First-principles data

| crystal | symmetry | case | theory | orientationally averaged effective hole mass (harmonic average) [m0] |
|---|---|---|---|---|
| SiCO4 | Cmmm | - | r2SCAN+rVV10 | 1.667 |
| monoclinic YScGa4N6 | Cm, no. 8 | +1.6% (100) biaxial strain, out-of-plane dimension fixed | LDA | 1.405 |